{"compound": "IrPS", "space_group": "#198", "system": "uniaxial [001] strain of +3.6%", "method": "r²SCAN", "lowest optical phonon at the zone centre (negative if imaginary) [cm⁻¹]": 132.1}
{"compound": "A15 SnTa3", "method": "TPSS", "density of states within about 0.2 eV of the Fermi level [states/eV per atom]": 1.203}